{"formula": "gas-phase dissociation InCl2(dmp) → InCl(dmp) + Cl", "case": "dmp: 3-dimethylaminopropyl", "xc": "ωB97M-V//ωB97X-D3(BJ)", "remark": "not checked against measurements", "bond cleavage energy at 0 K [eV]": 4.26}